Q: What does ωB97M-V/SMD//B3LYP-D4 with no outer waters give for the displacement of H2O from neutral [GeF4(H2O)2] by F⁻ in water to give the [GeF5(H2O)]⁻ anion (remark: this method missed its lab check; the method's mean absolute error on like measurements is 8.1 log units)?
A: The base-10 logarithm of the binding constant K at 25 °C is 21.1 and the Δ_rG° at 25 °C is -120.4 kJ/mol.

Q: What does transition-state theory on HSE06-D3(BJ)//r2SCAN+rVV10 give for the reaction AsH3(g) → AsH2* + H* (dissociative adsorption; AsH2 goes to the Si atom and H to the Ge atom) at two bonded surface atoms (bare Si and bare Ge) on otherwise H-saturated Si(110) (lateral cell area of 1.25 nm²) (remark: r2SCAN+rVV10 missed its lab check on barriers)?
A: The log10 of the number of barrier crossings per second per free site from the gas at 1 Torr, 600 °C is 4.2, the log10 of the number of barrier crossings per second per free site from the gas at 1 Torr, 800 °C is 4.0, the log10 of the number of barrier crossings per second per free site from the gas at 1 Torr, 1000 °C is 3.8, the log10(k/s⁻¹) from the adsorbed state at 400 °C is 8.5, the log10(k/s⁻¹) from the adsorbed state at 600 °C is 9.5 and the log10(k/s⁻¹) from the adsorbed state at 800 °C is 10.1.

Task: estimate the r2SCAN+rVV10 result for Ti-substituted Hf0.5Zr0.5O2 (monoclinic, P21/c) with a Ti cation fraction of 6.25% (Hf15Zr15Ti2O64 SQS supercell, one configuration, matched to the polar phase's (111) plane at +3% biaxial strain, own lowest-energy orientation).
Answer: ECN of Ti 5.9, d_mean(Ti), bond length 2.022 Å, ECN of Hf 6.7, d_mean(Hf), bond length 2.129 Å, ECN of Zr 6.7 and d_mean(Zr), bond length 2.140 Å

Task: estimate the ωB97M-V//ωB97X-D3(BJ) result for Br⁺ fragment ion production via e⁻ + IrO2Br2 → IrO2Br + Br⁺ + 2e⁻ in the gas phase (remark: not checked against measurements).
Answer: thermochemical threshold at 0 K 12.51 eV

Task: estimate the TASK on r2SCAN geometries result for 3C-SiC (F-43m) containing 3.0×10²¹ cm⁻³ of substitutional B_C (6.25% of the C sublattice) (periodic dopants in the neutral charge state, lattice vectors of the r2SCAN-relaxed undoped host, spin-orbit effects omitted) (remark: not checked against measurements).
Answer: Fermi level penetration into the valence band (rigid bands of the pure host, same hole density) 0.274 eV and rigid-band DOS at E_F of the host at the same p-type carrier concentration 1.5e+22 per eV per cm³

Q: What does PBE0-D3(BJ)//ωB97X-D3(BJ) give for the gas-phase ion-pair formation e⁻ + InCl2(NEtMe) → InCl(NEtMe)⁺ (rearranged) + Cl⁻ + e⁻ (remark: not checked against measurements)?
A: The thermochemical threshold at 0 K is 7.14 eV.

Q: What does r2SCAN+rVV10 give for a neutral N atom on P's site in clean mixed-dimer InP(001)-(2×4) surface (lateral cell area of 2.77 nm²) (remark: includes a rearrangement of the surface)?
A: The bond-averaged d(N–host) for N in the surface atomic layer is 2.11 Å.

Q: What does r²SCAN give for an In atom (bonded to 5 O; 2.57 Å from the defect) at an O vacancy holding two H (charge 0; as two H on metals; the missing O was bonded to 4 In; nearest metals In at 2.1 Å, In at 2.1 Å, In at 2.3 Å, In at 2.5 Å and In at 3.5 Å) in non-crystalline In-Zn oxide of metal composition In:Zn = 1:1 (remark: such values missed their lab check, which had only other elements; a learned potential made the glass; includes a lasting rearrangement of the glass)?
A: The ¹¹⁵In NMR quadrupolar coupling parameter C_Q is 236 MHz and the asymmetry η_Q of the quadrupole coupling tensor is 0.41.

Q: What does r²SCAN give for a Zn atom (with a share of the trapped electrons; neighbours O at 1.97, 2.02 and 2.18 Å; nearest metal Zn at 2.45 Å; 1.6 Å from the defect) at an O vacancy holding one H (charge -1; as H on metal; the missing O was bonded to 1 Ga and 3 Zn; nearest metals Zn at 1.5 Å, Zn at 1.6 Å, Zn at 1.8 Å, Zn at 2.0 Å and Zn at 3.3 Å) in non-crystalline Ga-Zn oxide of metal composition Ga:Zn = 1:2 (remark: a learned potential made the glass; metals trap two of the electrons, and in HSE06 such forms are almost never as stable as charge +1)?
A: The change in s-orbital occupation in the atomic sphere relative to the same atom in the defect-free structure is 0.11.

Q: What does r²SCAN give for a Ga atom (bonded to 4 O at 1.80 to 1.92 Å) in melt-quenched amorphous InGaZnO4 (quench rate 270 K/ps) (quenched, defect-free, sample ID 5) (remark: such values missed their lab check; a learned potential made the glass; the sign means little, as η is near 1)?
A: The C_Q(⁷¹Ga) is -15.8 MHz and the asymmetry η_Q of the quadrupole coupling tensor is 0.98.

Q: What does r2SCAN + transition-state theory with r2SCAN vibrations give for cubic PdAl (space group P213, cubic) (0.2 at% Pd above stoichiometry) (remark: this method missed its lab check on diffusion in compounds)?
A: The diffusion activation energy Q at 300 °C for net transport of entire formula units (not tracer diffusion) is 1.95 eV, the log10 of the mass-transport (not tracer) diffusion coefficient of whole formula units in cm²/s at 100 °C is -30.7, the log10 of the mass-transport (not tracer) diffusion coefficient of whole formula units in cm²/s at 300 °C is -21.5, the log10 of the mass-transport (not tracer) diffusion coefficient of whole formula units in cm²/s at 400 °C is -18.9, the frequency factor D_0 for net diffusion of complete formula units, not tracer diffusion is 5e-05 cm²/s and the activation volume for net-transport (non-tracer) diffusion of whole formula units is 0.87 atomic volumes.

Task: estimate the B2GP-PLYP-D3(BJ)//ωB97X-D3(BJ) result for gaseous RhCl(PF3) (name: chloro(trifluorophosphine)rhodium) (remark: a ground state's spin is unsure).
Answer: singlet–triplet electronic energy gap (E_S − E_T) 0.05 eV